amorphous indium gallium zinc oxide with an atomic ratio of In:Ga:Zn = 10:1:1, Ga atom (neighbours O at 1.83, 1.84, 1.86 and 1.87 Å; nearest metal In at 3.21 Å), non-defective cell, melt-quench realization 7 by HSE06 ΔSCF on r2SCAN geometries (remark: not checked against measurements; a learned potential made the glass) → gallium 2p core-level binding energy minus its mean value in the film without defects -0.12 eV
amorphous In-Ga-Zn oxide (In:Ga:Zn = 3:2:1), Ga atom (neighbours O at 1.82, 1.88 and 1.94 Å; H at 1.52 Å; nearest metal Zn at 2.77 Å; 1.52 Å from the defect) at an O vacancy holding one H (charge -1; as H on metal; the missing O was bonded to 1 In, 1 Ga and 1 Zn; nearest metals In at 1.7 Å, Ga at 1.8 Å, Ga at 2.7 Å, Ga at 3.1 Å and In at 3.7 Å) by HSE06 ΔSCF on r2SCAN geometries (remark: not checked against measurements; a learned potential made the glass; metals trap two of the electrons, and in HSE06 such forms are almost never as stable as charge +1; includes a lasting rearrangement of the glass; without the cell's charged background, about 0.2 eV higher per unit of positive charge) → gallium 2p core-level binding energy minus its mean value in the film without defects 0.01 eV